Calculated properties

Within r2SCAN + transition-state theory with r2SCAN vibrations, CaSi (Cmcm) (stoichiometric crystal) (remark: this method missed its lab check on diffusion in compounds; uses lower magnetic states in which it wasn't relaxed; a lower path may exist) is found to have an E_a of the net-transport (non-tracer) diffusivity of Ca along a at 300 °C of 2.68 eV, a log10 of the mass-transport (non-tracer) diffusion coefficient of Ca along the a axis in cm²/s at 100 °C of -37.0, a log10 of the mass-transport (non-tracer) diffusion coefficient of Ca along the a axis in cm²/s at 300 °C of -24.4, a log10 of the mass-transport (non-tracer) diffusion coefficient of Ca along the a axis in cm²/s at 400 °C of -20.9, a pre-exponential factor of the net-transport (not tracer) diffusion coefficient of Ca along a of 0.2 cm²/s and an a-axis diffusion activation volume of Ca for net transport, not tracer diffusion of 1.26 atomic volumes.